First-principles data

C10H4I2N4S4 (space group P21/c) by r2SCAN+D3(BJ) (remark: doubtful: it relaxed to a cell whose proportions differ from the given one's by over 8%) => cell volume per atom 16.0 Å³ per atom
In6NSb5 (space group Pmmm) by v2-sregTM => electronic density of states near the Fermi level (within about 0.4 eV) 0.525 states/eV per atom
Fe4Ir8In3Ga (space group Pm-3m), on the lattice of Fe4Co8In3Ga by AM05 => net magnetic moment μ 1.00 μB per atom
Zr3TaNb8 (space group R3m) by r²SCAN => cell volume per atom 19.7 Å³ per atom
Ag7Al (space group Pmmm) by vdW-DF3-opt2 => electronic density of states near the Fermi level (within about 0.2 eV) 0.269 states/eV per atom
Rb4NiO4 (space group C2/m) by HSE06 => net magnetic moment μ 0.22 μB per atom
V2RhNi (space group P4/mmm) by AM05 (remark: doubtful: it includes the strain energy of another functional's geometry) => formation energy -0.24 eV atom⁻¹
Cu4Zn2SiGeSe6Te2 (space group Pm) by r²SCAN (remark: doubtful: the gap is so narrow that the bands may be crossed or inverted) => computed VBM–CBM gap 0.13 eV